According to r2SCAN meta-GGA, a complex of vanadium replacing silicon and a carbon-on-silicon antisite in 4H-SiC [P6_3mc] (4H polytype, charge +1, Cs symmetry, local vibrational mode: the 2nd highest of 6 found about its light atoms, mostly of atoms other than the defect's C, in a phonon gap) (remark: its lab check passed, but had no case like this; the defect has a further local mode, which wasn't calculated) has a harmonic wavenumber of 706 cm-1.
At the r2SCAN+rVV10 level, an O atom (in C2HF3O2; bonded to H and C; donating an H bond to O) of reacted CF3COOH (turned into C3H4F3O2 (with CH3 from the slab, on Si)) on amorphous SiO2 terminated with 2.1 OSiMe3 and 2.1 OH per nm² (θ = 0.69 nm⁻²) (remark: one small patch, and a learned potential made the glass; the surface is metastable, as it has a lower form; other products may be lower) shows a bond length O-H of 0.97 Å, a bond length O-C of 1.40 Å, a hydrogen-bond length from H to its acceptor (donated to O) of 2.07 Å and a height above the adsorbate-free surface's top heavy atom of -1.4 Å.
At the DD-PBE0 on HSE06 geometries level, Si on Hf's site next to W on Hf's site in monoclinic HfO2 [P21/c] (charge -2, spin 1, about C1 symmetry, nucleus: Si with 3 O at 1.67 to 1.70 Å, part of the defect, 3.66 Å from the atom with the most spin) (remark: may be spin-contaminated; the isotropic part lacks core polarization) shows an isotropic ²⁹Si hyperfine coupling a of 806 MHz and an axial ²⁹Si hyperfine coupling b (A∥ = a + 2b) of 30.0 MHz.
At the r2SCAN+rVV10//rev-vdW-DF2 level, Al(CH3CH(CH2)CH3)3 adsorbed on Al-terminated θ-CuAl2(001) precovered with 5.5 I per nm² (1.83 nm² surface supercell) (remark: the same calculation in rev-vdW-DF2 missed its lab check on clean surfaces; it may split as it lands; the search may have missed a lower arrangement of the layer) shows an adsorption energy (negative if bound) of -0.89 eV.
According to HSE06 hybrid DFT, a complex of the nitrogen vacancy and oxygen replacing nitrogen (V_N–O_N) in BN [F-43m] (charge +1, spin 1/2, about Cs symmetry, nucleus: N with 4 B at 1.54 to 1.56 Å, 2.54 Å from the atom with the most spin, mean of 2 alike) (remark: this charge is never the stable one; the sign means little, as η is near 1) has a quadrupole coupling eQVzz/h of ¹⁴N of -0.23 MHz and a field-gradient asymmetry η of 0.93.
At the optB88-vdW//rev-vdW-DF2 level, AlI3(ads) → AlI2(ads) + I(ads) on RhAl(110) with mixed Al/Rh termination (remark: the same calculation in rev-vdW-DF2 missed its lab check; it probably has a faster way to split; no saddle, as the path falls straight to the products; the top lies below the separated reactants or products) shows an energy of the proposed path's top above the adsorbed reactant of -0.05 eV.
According to r2SCAN meta-GGA, Na on Al's site in alpha-Al2O3 [R-3c] (net spin 3 μB at charge +1 and 2 μB at charge 0) (remark: the spin is unsure; from an extrapolated curve; such barriers missed their lab check, and real ones can be far lower) has a Marcus capture barrier (hole capture at charge 0) of 0.06 eV.
At the r2SCAN meta-GGA level, a Zn atom (bonded to 4 O; 3.22 Å from the defect) at interstitial H (charge -1; as a hydroxyl; nearest metals Zn at 2.3 Å, In at 2.5 Å, Zn at 2.5 Å, Zn at 2.7 Å and In at 3.0 Å) in amorphous indium-zinc oxide (1:1 In:Zn) (remark: such values missed their lab check; a learned potential made the glass; it may ionize in a larger cell; metals trap two of the electrons, and in HSE06 such forms are almost never as stable as charge +1; includes a lasting rearrangement of the glass) shows a quadrupole coupling C_Q of ⁶⁷Zn of 14.0 MHz and a field-gradient asymmetry η of 0.42.
At the DD-r2SCAN level, chromium replacing cadmium (Cr_Cd) in zinc-blende CdTe (total magnetization (μB): 4 for q = 0, 5 for q = -1) (remark: such values missed their lab check) shows a vertical emission energy if radiative (electron capture at charge 0) of 0.18 eV, a vertical photoionization energy (electron release from charge -1) of 0.51 eV, a vertical emission energy if radiative (hole capture at charge -1) of 1.29 eV and a vertical photoionization energy (hole release from charge 0) of 1.62 eV.
According to ωB97M-V/SMD//B3LYP-D4, the third transition state in the aqueous oxidation of the Si-Si bond of SiHF2-SiH3 (a cluster model of silicon) by ClO⁻ (3 further explicit waters, etchant at 1 mol/L, multistep oxidation; at this point: Si-O forms, Si-Si breaks and O-Cl breaks) has a Si-Si Wiberg bond order (bond to the leaving group) of 0.70, an intrinsic atomic orbital charge on the central Si of 1.40 e and an intrinsic atomic orbital charge on the leaving Si of 0.33 e.
According to HSE06 hybrid DFT, chromium replacing titanium (Cr_Ti) in rutile TiO2 [P4_2/mnm] (charge -1, spin 3/2, about D2h symmetry, nucleus: Ti with 6 O at 1.89 to 2.00 Å, 2.91 Å from the atom with the most spin, mean of 2 alike) (remark: hardly checked against measurements for such a metal) has a principal ⁴⁷Ti hyperfine value (smallest in size) of -0.91 MHz, a principal ⁴⁷Ti hyperfine value (middle in size) of -1.08 MHz, a principal ⁴⁷Ti hyperfine value (largest in size) of -1.41 MHz and a core-polarization part of the isotropic ⁴⁷Ti hyperfine coupling of 0.14 MHz.
At the ωB97M-V/C-PCM//B3LYP-D4 level, Zn-O bond cleavage in Zn(OH)(H2O)2-OSn(OH)3 (a cluster model for In, Ga, Zn or Sn oxides such as IGZO or ITO) by OH⁻ in aqueous solution (hydrolysis in 1 M etchant with 3 extra explicit solvent waters) (remark: this method missed its lab check; includes the metal's uptake of water; the metal may hold too few waters; forms with a further bridge, which can be much lower, were left out) shows a Gibbs energy of the transition state relative to the separated reactants (Zn-O forms and Zn-O breaks, 25 °C) of -96.0 kJ/mol and a Gibbs energy of the product complex relative to the separated reactants (25 °C) of -117.4 kJ/mol.